[DFT-r2SCAN] Sr5In4 (space group C2/m, #12): mean Bader basin volume V_Bader of Sr = 24.9 Å³, mean Bader basin volume V_Bader of In = 53.3 Å³
[r2SCAN+rVV10] Ac4CoCl5 (space group Immm): magnitude of the Co spin magnetic moment with spin-orbit coupling = 1.00 μ_B